Simulation summary

formula, symmetry, case, functional, remark, hole mass (harmonic mean over directions) [m_e]
Ag2InGaS4, C2/m, -, r2SCAN, doubtful, 0.656
SrCaI4, P2/m, "two-dimensional structure, 1L nanosheet", rVV10, -, 0.613
InAl3P2Sb2, C2, -, PBEsol+D3(BJ), -, 0.228
MgZnSe2, Pmn21, -, r2SCAN, doubtful, 0.417
CrS2, R3m, "two-dimensional structure, 1L nanosheet", rMGGAC, doubtful, 0.870
InSb3S2Te4, P1, "two-dimensional structure, thickness of 2 layers", r2SCAN+D3(BJ), -, 0.265
Sr4SeTe3, Cmmm, -, HSEsol, -, 0.371
BaSr2PbO5, P-42m, -, MS1, doubtful, 1.395